Computed values

## low-density a-InGaZnO4 (ρ = 4.75 g/cm³), In atom (with a share of the trapped electrons; neighbours O at 2.08, 2.11, 2.14 and 2.15 Å; nearest metal In at 2.96 Å; 1.88 Å from the defect) at an O vacancy (charge 0; the missing O was bonded to 3 In; nearest metals In at 1.7 Å, In at 1.9 Å, In at 2.0 Å, Zn at 3.1 Å and Zn at 3.4 Å)
LAK on r2SCAN geometries results
remark: such values missed their lab check, which had only other elements; a learned potential made the glass
¹¹⁵In quadrupolar coupling constant C_Q: 113 MHz
η (EFG): 0.67

## thiophene adsorbed on α-quartz SiO2(0001) with 9.7 geminal silanols per nm², adsorbed as the whole molecule, 0.70 per square nanometre
RPBE-D3//r2SCAN+rVV10 results
remark: the same calculation in r2SCAN+rVV10 missed its lab check
E_slab+ads − E_slab − E_ads,free: -0.32 eV